{"formula": "ZnPt2Fe", "sg": "P4/mmm, No. 123", "xc": "DFT (PBEsol)", "bulk modulus [GPa]": 216}
{"formula": "Bi3Ca3As2PSeS2", "sg": "P1, No. 1", "xc": "hybrid DFT (HSE06)", "bulk modulus [GPa]": 53}
{"formula": "ZrHfCS", "sg": "R3m, No. 160", "xc": "DFT (PBEsol)", "bulk modulus [GPa]": 185}
{"formula": "GaCo3Ti2", "sg": "P-3m1, No. 164", "xc": "MACE-MPA-0 (machine-learned potential)", "bulk modulus [GPa]": 177}
{"formula": "ZrHf3Se6", "sg": "R-3, No. 148", "xc": "PET-MAD-S 1.6 (machine-learned potential)", "bulk modulus [GPa]": 70}
{"formula": "Sr2MnReSi2", "sg": "P-4m2", "xc": "PET-OMat-S (machine-learned potential)", "bulk modulus [GPa]": 44}
{"formula": "Zn2CaRb2SeS3", "sg": "Cm, No. 8", "xc": "hybrid DFT (HSE06)", "bulk modulus [GPa]": 30}
{"formula": "In2Ag2STeSe2", "sg": "C2, No. 5", "xc": "DFT (r2SCAN)", "bulk modulus [GPa]": 48}
{"formula": "PdTi5Sb2", "sg": "I4/mcm, No. 140", "xc": "SevenNet-l3i5 (machine-learned potential)", "bulk modulus [GPa]": 115}
{"formula": "Nb2TaHf4C7", "sg": "Cm, No. 8", "xc": "PET-MAD-S 1.6 (machine-learned potential)", "bulk modulus [GPa]": 245}
{"formula": "NbTiCN", "sg": "I41md, No. 109", "xc": "DFT (PBEsol)", "bulk modulus [GPa]": 302}
{"formula": "CrZr3O", "sg": "Cmcm, No. 63", "xc": "PET-OMat-S (machine-learned potential)", "bulk modulus [GPa]": 102}
{"formula": "Sc6P2As3Sb", "sg": "C2/m, No. 12", "xc": "DFT (r2SCAN)", "bulk modulus [GPa]": 90}
{"formula": "CrRbSe2", "sg": "P-3m1, No. 164", "xc": "SevenNet-0 (machine-learned potential)", "bulk modulus [GPa]": 43}
{"formula": "Ni3PdGe4", "sg": "Cc", "xc": "MACE-MPA-0 (machine-learned potential)", "bulk modulus [GPa]": 121}
{"formula": "In3ScLi4Te8", "sg": "C2/m, No. 12", "xc": "PET-OMAD-S (machine-learned potential)", "bulk modulus [GPa]": 39}